Calculated properties

When W3Mo2 (space group #12) is calculated with DFT-PBE, the d_min(Mo–first shell) is 2.749 Å and the longest Mo bond length in the first coordination shell is 2.752 Å.
When WMoS2Se2 (space group #6) is calculated with PBE+D3(BJ), the d_min(Mo–first shell) is 2.401 Å and the longest Mo bond length in the first coordination shell is 2.531 Å.
We ran r²SCAN+D3(BJ) on Mo4SSeTe6 (space group #6) and found that its d_min(Mo–first shell) is 2.432 Å and its longest Mo bond length in the first coordination shell is 2.721 Å.
We ran DFT-PBEsol on TaW2Mo (space group P2/m) and found that its d_min(Mo–first shell) is 2.739 Å and its longest Mo bond length in the first coordination shell is 2.757 Å.
We ran DFT-PBE on WMoO6 (space group #11) and found that its d_min(Mo–first shell) is 1.725 Å and its longest Mo bond length in the first coordination shell is 1.905 Å.
When NbMo2CrN4 (space group #10) is calculated with DFT-PBEsol, the d_min(Mo–first shell) is 2.123 Å and the longest Mo bond length in the first coordination shell is 2.200 Å.
When WMo4As3P2 (space group Cm) is calculated with DFT-PBE, the d_min(Mo–first shell) is 2.455 Å and the longest Mo bond length in the first coordination shell is 2.588 Å.
We ran DFT-PBEsol on Cr3WMo2N6 (space group #8) and found that its d_min(Mo–first shell) is 2.043 Å and its longest Mo bond length in the first coordination shell is 2.177 Å.
We ran DFT-r2SCAN on NbMoGe2Si2 (space group #6) and found that its d_min(Mo–first shell) is 2.551 Å and its longest Mo bond length in the first coordination shell is 2.767 Å.
We ran DFT (LDA) on NbW2MoSi8 (space group #10) and found that its d_min(Mo–first shell) is 2.604 Å and its longest Mo bond length in the first coordination shell is 2.624 Å.
When WMo4S10 (space group Cm) is calculated with PBE+D3(BJ), the d_min(Mo–first shell) is 2.397 Å and the longest Mo bond length in the first coordination shell is 2.408 Å.
When Mo3ReS4Se4 (space group Pm) is calculated with r²SCAN+D3(BJ), the d_min(Mo–first shell) is 2.393 Å and the longest Mo bond length in the first coordination shell is 2.571 Å.
When W2MoSi6 (space group #12) is calculated with DFT-PBE, the d_min(Mo–first shell) is 2.621 Å and the longest Mo bond length in the first coordination shell is 2.635 Å.
When Mo2Pt4NiSi5 (space group Pm) is calculated with DFT-r2SCAN, the d_min(Mo–first shell) is 2.473 Å and the longest Mo bond length in the first coordination shell is 3.029 Å.
We ran DFT-PBEsol on TiMoSi2 (space group #11) and found that its d_min(Mo–first shell) is 2.523 Å and its longest Mo bond length in the first coordination shell is 2.599 Å.
When W2MoReSe8 (space group Pm) is calculated with PBE+D3(BJ), the d_min(Mo–first shell) is 2.489 Å and the longest Mo bond length in the first coordination shell is 2.820 Å.